Relaxed structures from a DFT study of the reaction O-GaEt(OH)* + H2O → O-Ga(OH)2* + C2H6 (co-reactant's ligand exchange; following O-H* + GaEt3 → O-GaEt2* + C2H6 and then O-GaEt2* + H2O → O-GaEt(OH)* + C2H6; the grafted Ga is bonded to one O and one OH of the surface) on α-cristobalite SiO2(101) with 4.9 single silanols per nm²

They can include metastable forms, forms that only their symmetry keeps from distorting, and reference structures, such as a clean host or a free molecule. Many lattices were held, and may come from another functional. Learned potentials proposed many of the starting structures, and made any amorphous part.

A slab (2 C, 1 Ga, 21 H, 65 O and 32 Si atoms), relaxed in r2SCAN+rVV10 with the first 40 atoms held:
121
Lattice="12.8567 0 0 -2.0524 12.6918 0 0 0 25" pbc="T T F"
H 7.08 2.814 6
H 3.353 5.987 6
H -0.375 9.16 6
H 8.755 12.333 6
H 1.73 0.184 6.474
H 10.859 3.357 6.474
H 7.132 6.53 6.474
H 3.405 9.703 6.474
O 5.86 1.102 7.332
O 2.133 4.275 7.332
O 11.262 7.448 7.332
O 7.535 10.621 7.332
Si 6.589 2.542 7.355
Si 2.862 5.715 7.355
Si -0.866 8.888 7.355
Si 8.264 12.061 7.355
Si 2.254 0.295 7.843
O 9.267 0.518 7.774
Si 11.383 3.467 7.843
O 5.539 3.691 7.774
Si 7.656 6.64 7.843
O 1.812 6.864 7.774
Si 3.929 9.813 7.843
O 10.941 10.037 7.774
O 0 2.816 7.898
O 9.129 5.989 7.898
O 5.402 9.162 7.898
O 1.675 12.335 7.898
Si 5.232 0.017 8.345
O 2.383 1.84 8.29
Si 1.505 3.19 8.345
O 11.512 5.013 8.29
Si 10.634 6.363 8.345
O 7.785 8.186 8.29
Si 6.907 9.536 8.345
O 4.058 11.358 8.29
O 7.806 2.577 8.414
O 4.078 5.75 8.414
O 0.351 8.923 8.414
O 9.481 12.096 8.414
Si 9.107 1.719 8.856
O 10.408 2.676 8.867
Si 5.379 4.894 8.854
O 6.682 5.849 8.865
Si 1.651 8.065 8.852
O 2.955 9.02 8.865
Si 10.78 11.237 8.854
O -0.775 12.194 8.865
O 5.222 0.667 9.824
O 1.521 3.833 9.821
O 10.655 7.004 9.824
O 6.949 10.186 9.817
O 1.462 7.477 10.346
O 10.573 10.654 10.347
O 8.924 1.15 10.364
O 5.188 4.344 10.362
O 0.058 2.174 11.243
O 9.198 5.332 11.232
O 5.458 8.517 11.193
Si 6.257 9.925 11.24
O 1.692 11.718 11.239
Si 4.532 0.437 11.268
Si 0.845 3.594 11.262
Si 9.977 6.756 11.26
O 3.562 1.669 11.636
O -0.179 4.807 11.577
O 8.947 7.958 11.586
O 5.23 11.132 11.557
Si 9.389 1.358 11.905
Si 5.644 4.561 11.903
Si 1.916 7.722 11.882
Si 11.057 10.859 11.882
O -0.336 10.238 12.118
O 10.86 0.769 12.183
O 7.116 3.953 12.159
O 3.392 7.119 12.157
O 2.043 9.288 12.227
O 9.469 2.92 12.301
O 5.771 6.13 12.289
O -1.689 12.427 12.25
O 5.734 0.437 12.367
Si 12.422 1.129 12.391
O 1.993 3.635 12.393
Si 8.666 4.317 12.386
O 11.127 6.783 12.398
Si 4.937 7.507 12.359
O 7.395 9.946 12.389
Si 1.203 10.67 12.399
Si -0.399 5.921 12.734
Si 8.724 9.08 12.735
Si 4.994 12.269 12.674
O 8.33 0.538 12.836
Si 3.316 2.786 12.799
O 0.864 6.93 12.827
O 9.99 10.078 12.828
O 4.59 3.793 12.85
O -0.165 1.805 13.848
O 8.909 5.027 13.837
O 5.188 8.271 13.792
O 1.461 11.323 13.823
H 6.096 8.2 14.128
O 8.359 8.349 14.148
H 4.956 10.524 14.109
O 4.635 11.443 14.087
H 0.755 1.771 14.161
O 2.956 2.136 14.223
H 9.82 4.987 14.164
O -0.739 5.188 14.15
H -0.347 4.319 14.303
H 8.703 7.456 14.28
H 3.623 1.567 14.698
H 2.766 8.37 14.964
Ga 2.729 11.494 15.115
O 4.736 0.601 15.412
H 1.235 8.887 15.664
C 2.296 8.736 15.88
H 5.236 0.921 16.166
C 2.964 10.023 16.372
H 4.033 9.869 16.548
H 2.374 7.939 16.626
H 2.54 10.338 17.332

A slab (2 C, 1 Ga, 21 H, 65 O and 32 Si atoms), relaxed in r2SCAN+rVV10 with the first 40 atoms held:
121
Lattice="12.8567 0 0 -2.0524 12.6918 0 0 0 25" pbc="T T F"
H 7.08 2.814 6
H 3.353 5.987 6
H -0.375 9.16 6
H 8.755 12.333 6
H 1.73 0.184 6.474
H 10.859 3.357 6.474
H 7.132 6.53 6.474
H 3.405 9.703 6.474
O 5.86 1.102 7.332
O 2.133 4.275 7.332
O 11.262 7.448 7.332
O 7.535 10.621 7.332
Si 6.589 2.542 7.355
Si 2.862 5.715 7.355
Si -0.866 8.888 7.355
Si 8.264 12.061 7.355
Si 2.254 0.295 7.843
O 9.267 0.518 7.774
Si 11.383 3.467 7.843
O 5.539 3.691 7.774
Si 7.656 6.64 7.843
O 1.812 6.864 7.774
Si 3.929 9.813 7.843
O 10.941 10.037 7.774
O 0 2.816 7.898
O 9.129 5.989 7.898
O 5.402 9.162 7.898
O 1.675 12.335 7.898
Si 5.232 0.017 8.345
O 2.383 1.84 8.29
Si 1.505 3.19 8.345
O 11.512 5.013 8.29
Si 10.634 6.363 8.345
O 7.785 8.186 8.29
Si 6.907 9.536 8.345
O 4.058 11.358 8.29
O 7.806 2.577 8.414
O 4.078 5.75 8.414
O 0.351 8.923 8.414
O 9.481 12.096 8.414
Si 9.107 1.719 8.856
O 10.408 2.676 8.867
Si 5.379 4.894 8.855
O 6.682 5.849 8.864
Si 1.651 8.065 8.852
O 2.955 9.02 8.865
Si 10.78 11.237 8.854
O -0.775 12.194 8.865
O 5.219 0.662 9.826
O 1.522 3.835 9.82
O 10.654 7.006 9.823
O 6.95 10.185 9.818
O 1.458 7.478 10.345
O 10.574 10.654 10.347
O 8.926 1.149 10.363
O 5.192 4.345 10.364
O 0.064 2.173 11.241
O 9.198 5.336 11.233
O 5.457 8.519 11.198
Si 6.258 9.926 11.241
Si 4.536 0.439 11.273
Si 0.846 3.595 11.26
Si 9.977 6.758 11.26
O 1.699 11.717 11.26
O 3.564 1.67 11.637
O -0.181 4.806 11.575
O 8.947 7.961 11.588
O 5.233 11.137 11.553
Si 9.395 1.36 11.903
Si 5.647 4.562 11.905
Si 1.917 7.715 11.881
Si 11.06 10.859 11.882
O 3.393 7.11 12.144
O -0.334 10.235 12.117
O 10.866 0.77 12.181
O 7.12 3.955 12.164
O 2.045 9.28 12.233
O -1.684 12.427 12.249
O 9.475 2.922 12.296
O 5.775 6.132 12.291
O 5.741 0.446 12.367
Si 12.428 1.129 12.39
O 1.996 3.64 12.39
Si 8.67 4.318 12.388
O 11.129 6.786 12.396
Si 4.934 7.505 12.36
O 7.395 9.948 12.391
Si 1.204 10.661 12.408
Si -0.4 5.92 12.733
Si 8.724 9.083 12.737
Si 5.001 12.274 12.671
O 8.337 0.541 12.836
Si 3.317 2.789 12.798
O 0.867 6.922 12.827
O 9.991 10.081 12.828
O 4.593 3.794 12.851
O -0.158 1.805 13.847
O 8.917 5.023 13.84
O 5.171 8.267 13.796
O 1.453 11.296 13.843
O -0.747 5.186 14.147
H 6.076 8.196 14.14
H 4.956 10.527 14.101
O 4.642 11.449 14.083
H 0.762 1.773 14.159
O 2.952 2.139 14.222
H 9.832 4.986 14.161
O 8.362 8.355 14.151
H -0.347 4.323 14.308
H 8.714 7.466 14.29
H 3.616 1.568 14.699
Ga 2.73 11.491 15.117
O 4.712 0.598 15.417
H 3.332 9.181 15.859
H 5.254 0.933 16.134
C 3.128 10.101 16.418
H 5.222 10.605 16.799
H 2.211 9.915 16.987
C 4.29 10.446 17.35
H 4.096 11.358 17.922
H 4.473 9.645 18.073

A slab (2 C, 1 Ga, 21 H, 65 O and 32 Si atoms), relaxed in r2SCAN+rVV10 with the first 40 atoms held:
121
Lattice="12.8567 0 0 -2.0524 12.6918 0 0 0 25" pbc="T T F"
H 7.08 2.814 6
H 3.353 5.987 6
H -0.375 9.16 6
H 8.755 12.333 6
H 1.73 0.184 6.474
H 10.859 3.357 6.474
H 7.132 6.53 6.474
H 3.405 9.703 6.474
O 5.86 1.102 7.332
O 2.133 4.275 7.332
O 11.262 7.448 7.332
O 7.535 10.621 7.332
Si 6.589 2.542 7.355
Si 2.862 5.715 7.355
Si -0.866 8.888 7.355
Si 8.264 12.061 7.355
Si 2.254 0.295 7.843
O 9.267 0.518 7.774
Si 11.383 3.467 7.843
O 5.539 3.691 7.774
Si 7.656 6.64 7.843
O 1.812 6.864 7.774
Si 3.929 9.813 7.843
O 10.941 10.037 7.774
O 0 2.816 7.898
O 9.129 5.989 7.898
O 5.402 9.162 7.898
O 1.675 12.335 7.898
Si 5.232 0.017 8.345
O 2.383 1.84 8.29
Si 1.505 3.19 8.345
O 11.512 5.013 8.29
Si 10.634 6.363 8.345
O 7.785 8.186 8.29
Si 6.907 9.536 8.345
O 4.058 11.358 8.29
O 7.806 2.577 8.414
O 4.078 5.75 8.414
O 0.351 8.923 8.414
O 9.481 12.096 8.414
Si 9.107 1.719 8.856
O 10.408 2.676 8.867
Si 5.379 4.894 8.855
O 6.682 5.849 8.864
Si 1.651 8.065 8.852
O 2.955 9.02 8.865
Si 10.78 11.237 8.854
O -0.775 12.194 8.865
O 5.22 0.664 9.825
O 1.522 3.834 9.821
O 10.654 7.006 9.824
O 6.95 10.185 9.818
O 1.456 7.476 10.344
O 10.576 10.654 10.347
O 8.925 1.149 10.364
O 5.191 4.347 10.365
O 0.061 2.174 11.242
O 9.199 5.334 11.234
O 5.457 8.519 11.196
Si 6.257 9.926 11.24
Si 4.533 0.439 11.271
Si 0.845 3.594 11.261
Si 9.976 6.758 11.26
O 1.696 11.718 11.253
O 3.562 1.671 11.635
O -0.181 4.806 11.575
O 8.946 7.96 11.589
O 5.231 11.136 11.553
Si 9.392 1.359 11.904
Si 5.646 4.564 11.906
Si 1.916 7.716 11.879
Si 11.06 10.859 11.883
O 3.392 7.11 12.142
O -0.334 10.237 12.121
O 10.863 0.77 12.182
O 7.118 3.956 12.165
O 2.044 9.281 12.228
O -1.686 12.427 12.249
O 9.472 2.921 12.297
O 5.773 6.133 12.294
O 5.737 0.445 12.367
Si 12.425 1.129 12.39
O 1.994 3.638 12.392
Si 8.669 4.318 12.388
O 11.129 6.786 12.396
Si 4.933 7.507 12.359
O 7.394 9.948 12.39
Si 1.206 10.663 12.406
Si -0.4 5.921 12.733
Si 8.724 9.083 12.737
Si 4.997 12.273 12.67
O 8.334 0.539 12.835
Si 3.317 2.789 12.798
O 0.866 6.925 12.827
O 9.991 10.081 12.827
O 4.591 3.794 12.851
O -0.161 1.805 13.848
O 8.917 5.024 13.84
O 5.168 8.274 13.793
O 1.464 11.301 13.837
O -0.746 5.187 14.148
H 6.071 8.198 14.14
H 4.955 10.527 14.103
O 4.634 11.448 14.082
H 0.759 1.772 14.16
O 2.953 2.137 14.221
H 9.831 4.987 14.161
O 8.36 8.355 14.151
H -0.347 4.323 14.307
H 8.711 7.466 14.29
H 3.615 1.563 14.699
Ga 2.737 11.486 15.119
O 4.706 0.591 15.427
H 2.494 9.214 16.134
H 5.219 0.923 16.167
H 4.12 9.808 16.4
C 3.065 10.095 16.445
C 2.683 10.518 17.866
H 1.628 10.794 17.938
H 3.266 11.381 18.202
H 2.858 9.709 18.582

A slab (2 C, 1 Ga, 21 H, 65 O and 32 Si atoms), relaxed in r2SCAN+rVV10 with the first 40 atoms held:
121
Lattice="12.8567 0 0 -2.0524 12.6918 0 0 0 25" pbc="T T F"
H 7.08 2.814 6
H 3.353 5.987 6
H -0.375 9.16 6
H 8.755 12.333 6
H 1.73 0.184 6.474
H 10.859 3.357 6.474
H 7.132 6.53 6.474
H 3.405 9.703 6.474
O 5.86 1.102 7.332
O 2.133 4.275 7.332
O 11.262 7.448 7.332
O 7.535 10.621 7.332
Si 6.589 2.542 7.355
Si 2.862 5.715 7.355
Si -0.866 8.888 7.355
Si 8.264 12.061 7.355
Si 2.254 0.294 7.843
O 9.266 0.518 7.774
Si 11.383 3.467 7.843
O 5.539 3.691 7.774
Si 7.656 6.64 7.843
O 1.812 6.864 7.774
Si 3.929 9.813 7.843
O 10.942 10.037 7.774
O 0 2.816 7.898
O 9.129 5.989 7.898
O 5.402 9.162 7.898
O 1.675 12.335 7.898
Si 5.232 0.017 8.345
O 2.383 1.84 8.29
Si 1.505 3.19 8.345
O 11.512 5.013 8.29
Si 10.634 6.363 8.345
O 7.785 8.186 8.29
Si 6.907 9.536 8.345
O 4.058 11.358 8.29
O 7.806 2.577 8.414
O 4.078 5.75 8.414
O 0.351 8.923 8.414
O 9.48 12.096 8.414
Si 9.107 1.719 8.857
O 10.408 2.675 8.867
Si 5.378 4.894 8.855
O 6.682 5.849 8.865
Si 1.651 8.065 8.852
O 2.955 9.02 8.866
Si 10.78 11.237 8.854
O -0.776 12.194 8.866
O 5.222 0.667 9.824
O 1.519 3.833 9.822
O 10.654 7.005 9.824
O 6.948 10.188 9.817
O 1.464 7.477 10.345
O 10.574 10.65 10.345
O 8.927 1.147 10.364
O 5.189 4.344 10.363
O 9.194 5.341 11.239
O 5.457 8.522 11.195
Si 6.256 9.93 11.239
O 1.687 11.727 11.241
Si 4.531 0.443 11.267
O 0.051 2.185 11.252
Si 0.842 3.601 11.265
Si 9.974 6.762 11.261
O 3.562 1.678 11.631
O -0.175 4.82 11.579
O 8.947 7.968 11.586
O 5.228 11.138 11.555
Si 9.391 1.359 11.904
Si 5.645 4.563 11.904
Si 1.919 7.728 11.88
Si 11.059 10.861 11.879
O -0.335 10.238 12.12
O 10.86 0.768 12.19
O 7.117 3.955 12.163
O 3.394 7.123 12.16
O 2.048 9.296 12.218
O -1.686 12.431 12.234
O 9.472 2.922 12.292
O 5.773 6.133 12.285
O 5.731 0.442 12.367
Si 12.422 1.129 12.394
O 1.992 3.641 12.395
Si 8.667 4.318 12.389
O 11.126 6.792 12.398
Si 4.94 7.51 12.36
O 7.394 9.954 12.388
Si 1.204 10.674 12.398
Si -0.398 5.936 12.735
Si 8.723 9.091 12.735
Si 4.993 12.275 12.673
O 8.328 0.543 12.836
Si 3.316 2.791 12.797
O 0.865 6.943 12.828
O 9.991 10.087 12.828
O 4.589 3.798 12.851
O 8.913 5.017 13.843
O 5.193 8.27 13.794
O 1.463 11.321 13.824
O -0.157 1.787 13.857
H 6.102 8.2 14.127
O 8.355 8.363 14.149
H 4.962 10.532 14.112
O 4.634 11.449 14.086
H 0.766 1.758 14.16
O 2.956 2.136 14.22
H 9.826 4.977 14.166
O -0.741 5.209 14.154
H -0.309 4.367 14.338
H 8.722 7.483 14.299
H 3.624 1.566 14.694
H 2.787 8.377 14.967
Ga 2.731 11.496 15.116
O 4.735 0.604 15.41
H 1.253 8.877 15.673
C 2.316 8.737 15.885
H 5.222 0.925 16.173
C 2.97 10.031 16.378
H 2.405 7.94 16.63
H 4.04 9.886 16.559
H 2.538 10.345 17.334
